DFT results

* ZrNiSi (#62), (201) slab, non-spin-polarized: r²SCAN surface energy 2.33 J/m2
* Zr5Ge3 (#140): r²SCAN elastic shear modulus 76 GPa, elastic modulus (E) 190 GPa
* LaAgMgSe3 (#62): r²SCAN+rVV10 ΔEf -1.47 eV/atom
* Rb8Sr6Lu6SnTe7O42 (#148): r²SCAN volume per atom 13.8 Å³/atom